Compound  Space group  System  Theory  Result
Zr2SrBaO6  P4/mmm  -  r2SCAN  E_f -3.6 eV per atom
WTi  P21/m  biaxially strained by +1% in the (001) plane  PET-MAD-S 1.6 (machine-learned potential)  lowest zone-centre optic mode frequency (negative when imaginary) 128.8 cm-1